Calculated properties

r2SCAN gives the (1 0 0) facet of Fe3Ir8 (C2/m) (4.1 Å thick) a density of states within about 0.2 eV of the Fermi level of 1.118 states/eV per atom, a spin polarisation near the Fermi level of -4.39 % and a largest spin moment on one atom of 3.136 μB. PBEsol predicts that the (0 0 1) facet of CoGe (Pnma) (6.0 Å thick) has a density of states within about 0.2 eV of the Fermi level of 0.747 states/eV per atom. LDA predicts that Hf2Se6Ti (P-31m) has a density of states within about 0.2 eV of the Fermi level of 0.164 states/eV per atom. HSEsol predicts that Al8Rh (I4/mmm) has a density of states within about 0.2 eV of the Fermi level of 0.415 states/eV per atom. PBEsol predicts that a (100) film of Hf5In2 (approx. thickness: 13 Å, orientation: {211} (parent cubic basis), substitution: Nb for outermost Hf) has a density of states within about 0.2 eV of the Fermi level of 0.955 states/eV per atom. LDA predicts that the (100) surface of BaAg3Sb2 (C2/m) (7.9 Å film) has a density of states within about 0.2 eV of the Fermi level of 0.212 states/eV per atom. PBEsol predicts that the (110) surface of Ir3Ni (Pmmm) (8.7 Å film) has a density of states within about 0.2 eV of the Fermi level of 1.266 states/eV per atom. EV93 gives the (1 1 0) facet of OSc4 (Cmce) (8.4 Å thick) a density of states within about 0.2 eV of the Fermi level of 1.543 states/eV per atom. r²SCAN+rVV10+SOC predicts that the (001) surface of Zr2NiCu (P21/m) (5.9 Å film) has a density of states within about 0.2 eV of the Fermi level of 1.009 states/eV per atom. PBEsol predicts that La5NS4 (I4/mmm) has a density of states within about 0.2 eV of the Fermi level of 0.449 states/eV per atom, a shear modulus (Hill average) of 46.14 GPa, a Young's modulus (Hill average) of 118.3 GPa, an elastic constant C11 of 148.7 GPa, an elastic constant C12 of 90.82 GPa and an elastic constant C13 of 32.37 GPa. r²SCAN+SOC gives the (10-10) surface of BaAg2Al (P63/mmc) (4.0 Å film) a density of states within about 0.2 eV of the Fermi level of 0.835 states/eV per atom. HSE06 gives the (1 0 0) facet of GePd4 (Cmmm) (8.0 Å thick) a density of states within about 0.2 eV of the Fermi level of 0.289 states/eV per atom. r2SCAN predicts that the (11-20) facet of AgMnSe2 (P-3m1) (7.5 Å thick) has a density of states within about 0.2 eV of the Fermi level of 0.511 states/eV per atom, a spin polarisation near the Fermi level of 99.86 % and a largest spin moment on one atom of 4.165 μB. r2SCAN gives the (110) surface of TaNb2W3 (P4/mmm) (4.5 Å film) a density of states within about 0.2 eV of the Fermi level of 1.202 states/eV per atom. HISS predicts that the (1 0 0) facet of HfNi2Si2 (P4/nmm) (5.5 Å thick) has a density of states within about 0.2 eV of the Fermi level of 0.403 states/eV per atom. r²SCAN+SOC predicts that the (1 1 0) facet of BaIn2Y (P4/mmm) (8.3 Å thick) has a density of states within about 0.2 eV of the Fermi level of 0.562 states/eV per atom. PBEsol predicts that the (11-20) facet of Mo4NbTa2Ti (R-3m) (4.5 Å thick) has a density of states within about 0.2 eV of the Fermi level of 1.312 states/eV per atom. vdW-DF3-opt2 gives the (100) surface of MoPd3 (I4/mmm) (7.7 Å film) a density of states within about 0.2 eV of the Fermi level of 1.072 states/eV per atom. PBEsol gives the (11-20) facet of Pt2ScZn (P63/mmc) (10.6 Å thick) a density of states within about 0.2 eV of the Fermi level of 0.476 states/eV per atom. r²SCAN+SOC gives AgAl3 (P4/nmm) a density of states within about 0.2 eV of the Fermi level of 0.333 states/eV per atom. HISS gives the (10-10) facet of As2Ca6Ni (P-62m) (6.8 Å thick) a density of states within about 0.2 eV of the Fermi level of 0.491 states/eV per atom. BEEF-vdW predicts that a (100) film of ZrCoPt2 (about 8 Å thick ({110} on the underlying tetragonal axes)) has a density of states within about 0.2 eV of the Fermi level of 0.889 states/eV per atom, a spin polarisation near the Fermi level of -38.58 % and a largest spin moment on one atom of 1.775 μB. WC gives the (11-20) facet of ordered HfAs0.5P0.5 (P63/mmc) (9.2 Å thick) a density of states within about 0.2 eV of the Fermi level of 0.463 states/eV per atom. HISS predicts that the (0001) facet of Ag8Cu (R-3) (13.8 Å thick) has a density of states within about 0.2 eV of the Fermi level of 0.271 states/eV per atom.